Calculated properties

Hf2N2Se (Immm), (010) surface plane, film thickness 12.3 Å by hybrid DFT (HSE06) => computed band gap Eg 3.13 eV
Na6S2O9 (I4/mmm) by mTASK => computed max. energy gap near EF 6.526 eV, computed electronic gap between occupied and empty levels 6.526 eV
PbSn3S4 (Pm), neutral Pb interstitial, 32-atom cell, from the pure elements by DFT-LDA (remark: doubtful: it includes the strain energy of another functional's geometry) => defect formation enthalpy ΔHf 2.36 eV
YScPd2Ga2 (P-3m1), (11-20) surface plane, film thickness 8.8 Å by WC (remark: doubtful: it includes the strain energy of another functional's geometry) => surface energy σ 1.69 J m-2